{"formula": "CrTa", "sg": "No. 65", "xc": "PBE", "bulk elastic modulus [GPa]": 209}
{"formula": "CuPt-ordered Ga0.5Al0.5As", "xc": "PBE+D3(BJ)", "average volume per atom [Å^3/atom]": 23.0}